An O atom (bonded to 1 In, 2 Ga and 1 Zn at 1.84 to 2.43 Å) in a-InGaZnO$_{4}$ model prepared by cooling at 3 K/ps (pristine, quenched model 4) was studied in LAK on r2SCAN geometries (remark: such values missed their lab check; a learned potential made the glass), where its NQCC C_Q for ¹⁷O equals 3.33 MHz.